Simulation summary

## a-InGaZnO4 (cooling rate 270 K/ps), O atom (bonded to 1 In, 1 Ga and 2 Zn; 2.91 Å from the defect) at an O vacancy (charge 0; the missing O was bonded to 1 In, 1 Ga and 2 Zn; nearest metals Ga at 1.5 Å, Zn at 1.8 Å, In at 2.3 Å, Zn at 2.6 Å and Ga at 3.4 Å)
HSE06 on r2SCAN geometries results
remark: such values missed their lab check; a learned potential made the glass; the structure isn't a minimum in HSE06; includes a lasting rearrangement of the glass; the sign means little, as η is near 1
nuclear quadrupole coupling constant C_Q of ¹⁷O: 2.44 MHz